Calculated properties

Compound	Symmetry	Case	experimental value	Theory	Remark	Result
wurtzite SeZn	-	-	band gap 2.8 eV (wurtzite)	DD-r2SCANH	-	calculated largest energy gap near the Fermi level 2.949 eV; calculated E_gap (HOMO-LUMO) 2.949 eV
monoclinic Hg4Se6Si	Cc, #9	-	-	hybrid DFT (HSE06)	-	cell parameter a 13.05 angstrom; unit-cell parameter b 7.531 angstrom; lattice parameter c 13.01 angstrom
moncheite (PtTe2)	-	Ga substitutional on Pt (Ga_Pt), 1 out of 9	-	DFT (r2SCAN)	-	cell parameter a 4.037 angstrom; lattice parameter c 5.616 angstrom; average distance from the dopant site to its 6 nearest neighbors 2.781 angstrom; atomic volume change ΔΩ/Ω_0 1.033 %
monoclinic PtSe6Ta2	C2/m, #12	2D slab, 1-layer-thick film	-	HSE06+D3(BJ)	doubtful: it includes the strain energy of another functional's geometry	formation enthalpy -0.61 eV/atom
trigonal HfMoN6Zr4	P3m1, #156	O substitutional on N (O_N) (site 4 of 6), 1 out of 24	-	vdW-DF2	doubtful: it includes the strain energy of another functional's geometry	substitution energy -2.09 eV
tetragonal CsNb3O10Sr2	P4/mmm, #123	-	-	CAM-B3LYP	-	calculated largest energy gap near the Fermi level 6.008 eV; calculated E_gap (HOMO-LUMO) 6.008 eV
cubic NiRhZn2(110) surface	Fm-3m, #225	4.1-Å-thick slab	-	DFT (r2SCAN)	-	D(E) averaged from about 0.2 eV below to about 0.2 eV above E_F 0.925 states/eV per atom
hexagonal O11SrTa4	P6_322, #182	Na substitutional on Ta (Na_Ta) (site 1 of 2), 1 out of 8	-	DFT (r2SCAN)	-	cell parameter a 6.369 angstrom; lattice parameter c 12.82 angstrom; average distance from the dopant site to its 6 nearest neighbors 2.396 angstrom; atomic volume change ΔΩ/Ω_0 7.306 %
ZnCN2	C2	Zr substituting for Zn, 1 in 8	-	DFT (r2SCAN)	-	cell parameter a 10.20 angstrom; unit-cell parameter b 8.829 angstrom; lattice parameter c 5.413 angstrom; average distance from the dopant site to its 4 nearest neighbors 2.185 angstrom; atomic volume change ΔΩ/Ω_0 -1.533 %
trigonal O8P2W	P-3m1, #164	-	-	HSEsol	-	electron effective mass m* 0.67 m_e
WRuO4	Cmmm	(010) surface, 10.3 Å film	-	DFT (PBEsol)	-	calculated electronic band gap 0.00 eV
trigonal CdSe3Zn2(11-20) surface	P3m1, #156	4.1-Å-thick slab	-	PBE0@PBE	-	E_vac − E_VBM 6.87 eV
cubic PdPt7	Fm-3m, #225	Ag substitutional on Pt (Ag_Pt) (next to 12 Pt), 1 out of 28	-	DFT (PBEsol)	-	substitution energy 0.35 eV
tetragonal Ag4Mg2Sr(100) surface	I4/mmm, #139	14.3-Å-thick slab	-	DFT (r2SCAN)	-	WF 3.86 eV
monoclinic Cd2STe3Zn2	Cm, #8	-	-	DFT (PBEsol)	doubtful: the gap is so narrow that the bands may be inverted	electron effective mass m* 0.07 m_e
cubic ordered Mg0.25Zn0.75Se	P-43m, #215	neutral vacancy on the Se sublattice (V_Se), 32-atom simulation cell, with respect to the elemental phases	-	DFT (r2SCAN)	-	ΔE_f 4.00 eV
A15 Nb3Si	-	Re substitutional on Nb (Re_Nb), 1 out of 24	-	DFT (r2SCAN)	-	substitution energy -0.31 eV
marcasite-type OsTe2(010) surface	-	6.4-Å-thick slab	-	DFT (LDA)	-	E_vac − E_CBM 4.97 eV
monoclinic ordered GaSe0.25S0.75	C2/m, #12	2D slab, 1-layer-thick film	-	HSE06+D3	-	average nearest-neighbor distance ⟨d_NN⟩ 2.346 angstrom; distance between the outermost atomic planes 4.902 angstrom; cell parameter a 3.636 angstrom; unit-cell parameter b 12.58 angstrom
tetragonal MoSi	P4/nmm, #129	neutral vacancy on the Mo sublattice (V_Mo), 32-site supercell, μ_Mo at the Mo-rich limit	-	r2SCAN+D3(BJ)	-	ΔE_f 3.73 eV
tetragonal MnRuScSi2	I-4m2, #119	-	-	HSEsol	-	D(E) averaged from about 0.2 eV below to about 0.2 eV above E_F 0.266 states/eV per atom; electron spin polarization in an energy window around E_F 15.36 %; maximum local spin moment 3.482 μ_B
tetragonal BaOSb2Sr3	I4mm, #107	-	-	HLE16	-	electron effective mass m* 0.34 m_e
orthorhombic O5RuW	Pmma, #51	-	-	hybrid DFT (HSE06)	doubtful: it includes the strain energy of another functional's geometry	formation enthalpy -1.47 eV/atom
tetragonal AgCd2GaSe4(100) surface	I-42m, #121	6.0-Å-thick slab	-	HISS	-	E_vac − E_CBM 4.22 eV